Computed values

r²SCAN gives BeZn<sub>3</sub>O<sub>4</sub>(010) in Pmn2<sub>1</sub> (top layer Zn<sub>2</sub>O<sub>2</sub>, then BeO, from the bulk band edges) an ionisation energy of 6.3 eV. r²SCAN predicts that the (10-10) surface of Nb2AlC MAX phase in P63/mmc (ending in Nb2Al over Nb2Al and, on the other side, ending in 2 C over Nb2Al) has an average surface energy of the two slab faces of 2.85 J m⁻² and a mean surface stress (f<sub>xx</sub> + f<sub>yy</sub>)/2 (tension positive) of 1.2 N/m. DD-RSH-CAM gives the point defect Mg<sub>Sc</sub> in ScInB<sub>2</sub>O<sub>6</sub> in R-3 (remark: further charges may be stable) a (0/−) charge transition level above the VBM of 1.98 eV and a (0/−) charge transition level below the CBM of 5.67 eV. r2SCAN with HSE06 band edges predicts that Co on Zn's site in wurtzite ZnSe in P63mc has a full width at half maximum of the emission band at room temperature for hole capture at charge -1 of 0.24 eV.